DFT results

second transition state in the aqueous oxidation of the Si-H bond of Si(GeH3)(SiH3)2-H (a cluster model of SiGe) by H2O2, 3 further explicit waters, etchant at 1 mol/L, multistep oxidation; at this point: H-O forms, Si-H breaks and O-O breaks by ωB97M-V/SMD//B3LYP-D4 => Si(central)–H(leaving) Wiberg index 0.70, IAO atomic charge at the Si centre 0.37 e, leaving-hydrogen IAO charge -0.10 e
β-Si3N4(0001) with 6.0 NH2/nm² and 6.0 NH/nm², band of the wag of NH2 bonded to Hf (mixed with the bend of NH bonded to Hf and Si; one mode per cell) at the reacting site after the step N-H* + N-Hf(NH2)3* → (N)2Hf(NH2)2* + NH3 (earlier: HfCl4 binds at N-H and loses Cl as HCl, then NH3 replaces the grafted group's Cl with NH2, releasing HCl (three times)), cell area 1.5 nm² by PBEsol (remark: such values missed their lab check in r2SCAN+rVV10; the product may have lower forms; less sure, as it couples to atoms that were held) => harm. freq. 429 cm-1
rutile TiO2, Ti-site Ni (NiTi), spin-1/2 defect with charge -1, near-C_2h configuration by HSE06 => total net spin on nickel atoms 0.96 electrons, total net spin on oxygen atoms -0.05 electrons, total net spin on titanium atoms 0.08 electrons
bare (111)-oriented palladium surface, N atom (in C6H18N3Si; bonded to 2 C and Si, and to Pd of the surface; one of 2 alike) of reacted SiH(NMe2)3 (split into C6H18N3Si (on Pd) and H (on Pd)), adsorbed at an areal density of 0.95/nm² by RPBE ΔSCF on r2SCAN+rVV10 geometries (remark: its lab check passed, but had no case like this; other products may be lower) => N 1s binding energy (referenced to the Fermi level, calibrated to one measured line) 398.64 eV
α-cristobalite SiO2(101) with 4.9 single silanols per nm², band of the antisymmetric C-H stretch of CH3 bonded to N (the lower in wavenumber of 2 such; 7 modes per cell) at the reacting site before the step O-Mo(NMe2)3* → O-MoH(NMe2)2* + MeN=CH2 (earlier: Mo(NMe2)4 binds at O-H and loses NMe2 as HNMe2), 1.6 nm² cell by PBEsol => average bond length for the stretching mode 1.109 Å
SiF3-NHSi(CH3)3 cluster model of SiCN at the first transition state of silicon–nitrogen bond scission by HF2⁻ in water, 3 further explicit waters, etchant at 1 mol/L, associative path; at this point: Si-F forms and H transfer by ωB97M-V/SMD//B3LYP-D4 => Si(central)–N(leaving) Wiberg index 0.85, IAO atomic charge at the Si centre 2.02 e, leaving-nitrogen IAO charge -1.18 e, WBI(Si–F, forming) 0.17
rutile GeO2 (P42/mnm), Co on Ge's site, net spin 0 μB at charge -1 and 1 μB at charge -2, in a metastable form at charge -2 by HISS (remark: a lower electronic state was found; such values missed their lab check) => energy released on relaxing charge state -1 from the equilibrium geometry of charge state -2 to its own 1.23 eV, Huang–Rhys factor S for relaxation in charge state -1 from the geometry of charge state -2 17, effective phonon frequency ħΩ for charge state -1 in the -1/-2 configuration coordinate diagram 70 meV, energy released on relaxing charge state -2 from the equilibrium geometry of charge state -1 to its own 1.24 eV, Huang–Rhys factor S for relaxation in charge state -2 from the geometry of charge state -1 17, effective phonon frequency ħΩ for charge state -2 in the -1/-2 configuration coordinate diagram 67 meV
N dangling bond (back-bonded to two Ga and one Al) with added F near the Al2O3/Al0.25Ga0.75N(0001) interface, 1.3 Å into the Al0.25Ga0.75N from its (000-1) nitrogen-face interface with Al2O3 (interface 2) by HISS (remark: one site in one model; shallow levels aren't counted; a lower structure may be missing; the passivant doesn't stay bonded at the defect; the defect moves or rebonds away from this site) => thermodynamically stable charge state for E_F at the Al0.25Ga0.75N valence band maximum 0.00 e, q (E_F at Al0.25Ga0.75N CBM) -2 e
amorphous Ga-Zn oxide (Ga:Zn = 1:2), O atom (bonded to 2 Ga and 1 Zn; 2.85 Å from the defect) at an O vacancy (charge 0; the missing O was bonded to 3 Ga; nearest metals Ga at 1.4 Å, Ga at 1.7 Å, Ga at 2.4 Å, Zn at 3.4 Å and Zn at 3.7 Å) by LAK on r2SCAN geometries (remark: such values missed their lab check; a learned potential made the glass; includes a lasting rearrangement of the glass) => NQCC C_Q for ¹⁷O 4.95 MHz
reaction MoCp(CO)2(NO)* → MoCp(CO)2* + NO* on Mo(110) precovered with 9.1 NH per nm², surface cell area 1.75 nm² by harmonic transition-state theory on optB88-vdW//rev-vdW-DF2 (remark: the same calculation in rev-vdW-DF2 missed its lab check on clean surfaces' barriers; the layer has a lower arrangement that the search missed; the layer rearranges into a higher form than its reference, and a lower one may exist; may be too fast, as any rise to the separated fragments isn't counted) => log10 k_fwd (s⁻¹) at 200 °C 2.9, log10 k_fwd (s⁻¹) at 300 °C 4.7, log10 k_fwd (s⁻¹) at 400 °C 5.9, log10 of the reactive sticking coefficient at 300 °C, neglecting site blocking by the layer 0.0
amorphous-phase Ru54Si36N10, melt-quench model by LDA on PBEsol geometries (remark: a learned potential made the glass) => DOS at E_F 0.61 states/(eV atom)
GaSb (F-43m), tensile loading in the [210] direction, uniaxial stress state by PBEsol => tensile Cauchy stress σ at a strain of 15% 7.97 GPa, tensile Cauchy stress σ at a strain of 17.5% 8.30 GPa, tensile Cauchy stress σ at a strain of 18.9% 8.42 GPa, tensile Cauchy stress σ at a strain of 20% 8.33 GPa, tensile Cauchy stress σ at a strain of 21.2% 8.14 GPa, tensile Cauchy stress σ at a strain of 22.5% 7.31 GPa
Si(NH2)(OH)2-OSiH3 + H2PO4⁻ reaction in water (Si–O cleavage, silicon oxynitride cluster model), 3 additional explicit water molecules, 1 M etchant, associative mechanism by ωB97M-V/C-PCM//B3LYP-D4 (remark: this method missed its lab check; probably overstates the barrier, as another protonated group would leave first) => Gibbs free energy of activation ΔG‡ at 25 °C for the greatest climb from the reactants or any previously reached minimum 77.9 kJ mol⁻¹, per-bond log10 TST rate (rate in s⁻¹) for 1 M etchant at T = 25 °C -0.9
Al(CH3)2Cl on γ-TiAl(110), Al-terminated, precovered with I (6.6 nm⁻²), surface cell area 1.37 nm² by optB88-vdW//rev-vdW-DF2 (remark: the same calculation in rev-vdW-DF2 missed its lab check on clean surfaces; the surface itself rearranges; the layer rearranges into a higher form than its reference, and a lower one may exist; an adsorbed state may be short-lived; may include a further rebuilding of the surface; it binds differently on the clean surface) => ΔE_ads relative to the clean surface (positive = weaker adsorption) 0.30 eV
the aqueous cleavage of the Si-O bond of Si(OH)2F-OSiH3 (a cluster model of SiO2) by H3PO4, no further explicit waters, etchant at 1 mol/L, associative path by ωB97M-V/C-PCM//B3LYP-D4 (remark: this method missed its lab check; the change with temperature is unreliable) => per-bond log10 TST rate (rate in s⁻¹) for 1 M etchant at T = 80 °C 2.8, per-bond log10 TST rate (rate in s⁻¹) for 1 M etchant at T = 160 °C 2.9
amorphous In-Ga-Zn oxide (In:Ga:Zn = 1:4:1), Zn atom (bonded to 5 O; 3.51 Å from the defect) at an O vacancy holding one H (charge -1; as H on metal; the missing O was bonded to 2 Ga and 1 Zn; nearest metals Ga at 1.5 Å, Ga at 1.5 Å, Zn at 2.1 Å, Zn at 3.5 Å and Zn at 3.6 Å) by HSE06 on r2SCAN geometries (remark: such values missed their lab check; a learned potential made the glass; metals trap two of the electrons, and in HSE06 such forms are almost never as stable as charge +1) => C_Q (e²qQ/h) of ⁶⁷Zn 22.4 MHz